First-principles data

rev-vdW-DF2 predicts that TiHf2Se4S2 [C2/m] (remark: doubtful: it includes the strain energy of another functional's geometry) has a ΔE_mix vs. C2/m Hf2TiS6 and C2/m Hf2TiSe6 of -4.439 meV per atom.